* hexagonal GaN, Pd-for-Ga substitution, neutral, 3 unpaired electrons, averaged over directions: HSE06 (partly with r2SCAN force constants) + T-matrix and Boltzmann transport (remark: the same calculation in r2SCAN missed its lab check; leaves out scattering by the defect's spin or reorientation) lattice thermal conductivity at 300 K (1e17 defects/cm³) 238 W/(m K), lattice thermal conductivity at 300 K (1e18 defects/cm³) 235 W/(m K), lattice thermal conductivity at 300 K (1e19 defects/cm³) 209 W/(m K), lattice thermal conductivity at 300 K (1e20 defects/cm³) 130 W/(m K), lattice thermal conductivity at 300 K (1e21 defects/cm³) 54.8 W/(m K)
* wurtzite ZnO, Pt-for-Zn substitution, neutral, 2 unpaired electrons, Pt relaxed off the site, 1e20 defects/cm³, averaged over directions: HSE06 (partly with r2SCAN force constants) + T-matrix and Boltzmann transport (remark: the same calculation in r2SCAN missed its lab check; leaves out scattering by the defect's spin or reorientation) lattice thermal conductivity at 300 K (with only the defect's mass change) 33.4 W/(m K), lattice thermal conductivity at 300 K (with only the defect's force-constant change) 32.5 W/(m K)